First-principles data

r2SCAN ΔSCF on r2SCAN+rVV10 geometries predicts that an S atom (bonded to 2 H, and to 2 Ru of the surface) of intact adsorbed H2S on uncovered (0001) face of ruthenium (coverage = 0.99/nm2) (remark: at best metastable, as a reacted form is lower) has a BE(S 2p3/2) relative to the Fermi edge with single-line experimental calibration of 164.23 eV.
r2SCAN+rVV10 predicts that initially bare Al(110), after adsorbing 2.2 Cl per nm² (0.90 nm² cell) (remark: from a provisional projection) has a ⟨ICOHP⟩ of intact Al–Al back bonds, before modification, surface Al sites taking up 1 added Cl of -2.21 eV and a final-state average ICOHP of the unbroken back bonds to Al of surface Al atoms having 1 added Cl neighbours of -1.91 eV.
hybrid DFT (HSE06) predicts that an O atom (bonded to 3 Hf at 2.04 to 2.12 Å; 5.9 Å into the amorphous HfO2 from the interface) in a stack of HfO2 on Ga-terminated GaAs(001) (remark: one small model of the interface) has a ground-state O partial charge from intrinsic atomic orbitals of -0.75 e.
BEEF-vdW on rescaled rev-vdW-DF2 geometries gives Pt(111) with one Pt atom 2.3 Å below the surface replaced by O (off-site relaxation of O) (remark: the same calculation in rev-vdW-DF2 missed its lab check on pure metals; metastable, as the impurity lies over 1 eV lower away from the site) an energy to replace one platinum atom with oxygen, using gaseous H₂O minus H₂ as the source and solid platinum as the sink of 3.35 eV and an energy change on moving the impurity to this site from an equivalent site 4.6 Å below the surface of -0.10 eV.
transition-state theory on PBE0-D3(BJ) predicts that the gas-phase reaction Ga(NHMe)3 → GaH(NHMe)2 + HN=CH2 (remark: not checked against measurements) has a log10 of the high-pressure-limit unimolecular rate constant k∞ in s⁻¹ at 200 °C of -9.3, a log10 of the high-pressure-limit unimolecular rate constant k∞ in s⁻¹ at 300 °C of -5.4 and a log10 of the high-pressure-limit unimolecular rate constant k∞ in s⁻¹ at 400 °C of -2.7.
HSE06+rVV10 on r2SCAN+rVV10 geometries gives single Mg atom on freestanding GaS monolayer with one S vacancy in the top S layer (remark: the same calculation in r2SCAN+rVV10 missed its lab check) a saddle-point energy for passing through, measured from the free-atom limit of 0.21 eV and an ETS for penetration vs. adatom on the pristine sheet of 0.39 eV.
r2SCAN + T-matrix and Boltzmann transport gives a Sn_Al center in zinc-blende aluminium phosphide [F4̄3m] (charge state +1, free-carrier scattering neglected) (remark: this method missed its lab check on dopants that give free carriers; the defect's scattering is probably a little low) a kL (300 K, defect conc. 1e17 cm⁻³) of 105 W/(m K), a lattice thermal conductivity at 300 K for a defect concentration of 1 × 10¹⁸ cm⁻³ of 102 W/(m K), a kL (300 K, defect conc. 1e19 cm⁻³) of 84.4 W/(m K), a phonon thermal conductivity at 300 K and a defect density of 1 × 10²⁰ cm⁻³ of 46.5 W/(m K) and a lattice thermal conductivity at 300 K for a defect concentration of 1 × 10²¹ cm⁻³ of 15.6 W/(m K).
ωB97M-V//r2SCAN+rVV10 gives the reaction O-SiH2(NEt2)* + O → O-SiH(NEt2)* + OH (hydrogen abstraction by a radical; following O-H* + SiH2(NEt2)2 → O-SiH2(NEt2)* + HNEt2; the grafted Si is bonded to one O of the surface) on α-cristobalite SiO₂(101) with single silanols (one OH per surface Si) at 4.9 per nm² (cell cross-section 1.63 nm² parallel to the surface) (remark: not checked against measurements) an E_ads before reaction (negative = bound) of -0.13 eV and an E(separated products) − E(separated reactants) of -0.29 eV.
transition-state theory on rev-vdW-DF2//r2SCAN+rVV10 predicts that the reaction O-H* + HfCp(NMe2)3 → O-Hf(C5H5)(NMe2)2* + HNMe2 (HfCp(NMe2)3 = (cyclopentadienyl)tris(dimethylamido)hafnium) at a full inhibitor layer of butanoic acid (bound by nPrCOOH + OH* → C4H7O2* + H2O; 5.0 per nm²), less one molecule per cell, on OH-terminated amorphous HfO₂ (6.7 OH nm⁻²) (1.19 nm² surface unit cell, gas-phase pressure of 10 Pa) (remark: not checked against measurements; a surface atom is drawn up, over an unknown barrier; an unconfirmed saddle; one patch of a glass that a learned potential made; with estimated vibrations) has an Arrhenius activation energy for reaction from the adsorbed state (250 °C) of 1.87 eV, a log k (base 10, k in s⁻¹) for the surface reaction from the adsorbed state at 250 °C of -7.4, a log10 of the reverse rate constant in s⁻¹ at 250 °C of 8.5 and a log10 of the reaction probability per surface collision at 250 °C of -19.9.
B2GP-PLYP-D3(BJ)//ωB97X-D3(BJ) predicts that the dissociation of C₂N₂ into NCC and N in the gas phase (parent molecule: cyanogen) (remark: not checked against measurements) has a bond dissociation energy at 0 K of 8.73 eV.
DFT (r2SCAN) predicts that an O atom (bonded to 2 Ga and 1 Zn; 3.84 Å from the defect) at interstitial H (charge +1; as a hydroxyl; nearest metals Zn at 2.6 Å, Zn at 2.6 Å and In at 3.1 Å) in amorphous InGaZnO4 of low density (4.75 g/cm³) (remark: not checked against measurements; a learned potential made the glass; without the cell's charged background, about 0.2 eV higher per unit of positive charge; with the core hole its sign may differ) has an initial-state O 1s core-level shift (CLS) from the mean O binding energy in the defect-free film of 0.29 eV and an initial-state ΔBE(O 1s) vs. the same atom without the defect of 0.20 eV.
r2SCAN+rVV10 gives one H2 molecule in organosilicate glass (SiCOH) with CH2 as a quarter of its bridges (modelled as Si32C16O48H32) (at one cell's bottleneck, centred 1.87 Å from the nearest atom of the undisturbed glass, closest contact H to H 1.93 Å, at the transition state) (remark: the glass is a bond-switching model) a highest harmonic frequency from the guest-only partial Hessian of 4400 cm⁻¹, a 2nd highest harmonic frequency from the guest-only partial Hessian of 510 cm⁻¹, an ω_harm of the guest (3rd highest mode, fixed host) of 250 cm⁻¹, a rigid-host harmonic frequency ω of guest mode 4 (in descending order of frequency) of 220 cm⁻¹ and a rigid-host harmonic frequency ω of guest mode 5 (in descending order of frequency) of 140 cm⁻¹.
r2SCAN+rVV10 predicts that HNEt2 adsorbed on bare NiAl(110) (molecular adsorbate, areal density 1.08 nm⁻²) has a shortest bond from adsorbate N to surface Al of 2.11 Å, a largest Δd(C-N) on adsorption of 0.038 Å and a largest Δd(C-H) on adsorption of -0.014 Å.
hybrid DFT (HSE06) gives interstitial Pt in wurtzite AlN [P63mc] a nearest-neighbour Pt–N distance, charge state +4 of 2.07 Å, a nearest-neighbour Pt–N distance, charge state +3 of 2.10 Å, a nearest-neighbour Pt–N distance, charge state +1 of 1.94 Å, a nearest-neighbour Pt–N distance, charge state 0 of 1.98 Å and a nearest-neighbour Pt–N distance, charge state -2 of 2.23 Å.
optB88-vdW//rev-vdW-DF2 predicts that the Langmuir–Hinshelwood step CH₃OH* + F* → CH₃O* + HF* on the (110) surface of Mo precovered with 10.7 F per nm² (1.12 nm² of surface per periodic cell) (remark: the same calculation in rev-vdW-DF2 missed its lab check on clean surfaces' barriers; the layer rearranges into a lower form than its reference; the layer rearranges into a higher form than its reference, and a lower one may exist; the layer has a lower arrangement that the search missed) has a ΔE‡ from the separately adsorbed reactants of 0.33 eV.
RPBE-D3//r2SCAN+rVV10 gives SiH2(NEt2)2 adsorbed on bare Si(100), with buckled dimers (p(2×2)) (coverage 0.42 per nm², intact) (remark: the same calculation in r2SCAN+rVV10 missed its lab check; partly dissociated, with a bond stretched by over 18%; at best metastable, as a reacted form is lower in r2SCAN+rVV10) an adsorption energy, defined as E(adsorbate/surface) − E(surface) − E(free adsorbate) of -2.05 eV.
transition-state theory on rev-vdW-DF2//r2SCAN+rVV10 gives the etch step *ReCl4 + *Cl → ReCl5(g) (the Re is an adatom, and takes Cl from the terrace) on Re(0001) with its terrace covered by 3.8 Cl per nm² (simulation cell with a 1.05 nm² cross-section parallel to the surface) (remark: not checked against measurements; a higher saddle may lie on the way; the products lie above the transition state) a decimal logarithm of the rate constant for surmounting the barrier (s⁻¹) at T = 25 °C of 2.4, a decimal logarithm of the rate constant for surmounting the barrier (s⁻¹) at T = 250 °C of 6.8 and a decimal logarithm of the rate constant for surmounting the barrier (s⁻¹) at T = 600 °C of 9.1.
scalar-relativistic PBE0 predicts that a single gas-phase pair of neutral Mn and Hg atoms (lowest state found, classical two-body scattering using the repulsive portion of V(R), COM collision energy) (remark: not checked against measurements) has a MTCS at 100 eV of 4.68 Å², a MTCS at 300 eV of 2.87 Å², a MTCS at 1000 eV of 1.61 Å² and a MTCS at 3000 eV of 0.889 Å².
DFT (r2SCAN) predicts that an As_O center in hafnium orthosilicate (HfSiO₄) [I4₁/amd] has a Bader charge of the As atom in charge state +5 of 1.78 e, a Bader charge of the As atom in charge state +3 of 0.56 e, a Bader charge of the As atom in charge state +2 of -0.03 e, a Bader charge of the As atom in charge state +1 of -0.50 e, a Bader charge of the As atom in charge state 0 of -1.04 e and a Bader charge of the As atom in charge state -1 of -1.53 e.
DFT (PBEsol) predicts that Ir [Fm-3m] (in compression along [100], other stresses relaxed) (remark: not checked against measurements; in r2SCAN an instability sets in before the peak) has an ideal compressive strength (first maximum of the true stress) of 57.7 GPa and a compressive ε_eng at σ_peak of 14 %.
r2SCAN+rVV10 gives HfCl4 adsorbed on a full inhibitor layer of diethyl disulfide (bound by Et2S2 → 2 C2H5S*; 2.7 per nm²), less one molecule per cell, on clean (110) facet of W (cell footprint 1.48 nm²) (remark: it binds more strongly between the inhibitors) a closest approach of the molecule's Cl to any surface W atom of 3.39 Å, a height of the precursor Hf atom above the topmost heavy atom of the undisturbed layer of 1.1 Å and a q_Bader of the adsorbed molecule of -0.09 e.
ωB97X-D3(BJ) gives gaseous SiCl2(OMe)⁻ (singlet, anion of: dichloro(methoxo)silicon) a zero-point energy correction of 1.229 eV, a minimum harmonic frequency ω_min of 61 cm⁻¹ and a maximum harmonic vibrational wavenumber of 3092 cm⁻¹.
BEEF-vdW on rescaled rev-vdW-DF2 geometries predicts that a single Hf-for-Si substitution 0.6 Å beneath the terminating Ni layer of δ-Ni₂Si(100) (b < a < c setting) (remark: the same calculation in rev-vdW-DF2 missed its lab check on pure metals; reference state: metastable, as a structure with a displaced host atom lies lower) has an energy change on moving the impurity to this site from an equivalent site 3.5 Å below the surface of 0.00 eV.
CCSD(T)//ωB97X-D3(BJ) predicts that the formation of the MoOBr⁺/Br⁻ ion pair in electron collisions with free MoOBr₂ molecules (remark: not checked against measurements; some of this molecule's thresholds have a large triples correction) has a thermodynamic threshold (T = 0 K) of 8.72 eV.